Calculated properties

Ba2FeO2F2 (space group I4/mmm, No. 139); HSE03; largest spin moment on one atom: 3.603 μB